Simulation summary

We ran revTPSS on the neutral V_Si defect (site 1 of 5) in orthorhombic GeSi8C3 [Pmm2, orthorhombic] (24-atom cell) and found that its DOS within ~0.4 eV of E_F is 0.210 states/eV per atom. When the Fe_Co defect in monoclinic CoCrP2 [P21/m, monoclinic] (12.5% Fe) is calculated with r2SCAN+rVV10, the DOS within ~0.4 eV of E_F is 0.642 states/eV per atom.